DFT results

## monoclinic Fr₅Br₂I₃ [#12]
PET-MAD-S 1.6+D3(BJ) (machine-learned potential) results
remark: without LO-TO splitting
ω_max(Γ): 64 cm⁻¹